DFT results

* Hf₂SnS₄Se₂ (P3m1): HSE12s calculated Eg^dir 2.129 eV
* manganese gallium silicide Mn₂Ga₂Si (P3̄m1): DFT-PBEsol orbital moment m_orb of the most strongly magnetic element 0.025 μ_B, polycrystalline Poisson's ratio ν (Hill average) 0.296, longitudinal wave velocity of the polycrystalline aggregate 5.731 km/s, speed of sound (shear waves, polycrystal) 3.084 km/s, elastic Debye temperature θD 427.5 K